Simulation summary

| compound | symmetry | theory | volume [Å³ per atom] |
|---|---|---|---|
| Co2ZnAs | Fm-3m, no. 225 | MACE-MPA-0 (machine-learned potential) | 12.2 |